DFT results

1. tetragonal PbSiGe2 (P-4m2), [100] axis strained uniaxially by +2.4%: LDA strain-induced change in total energy 4.189 meV/atom, uniaxial stress (+ tensile, − compressive) 2.229 GPa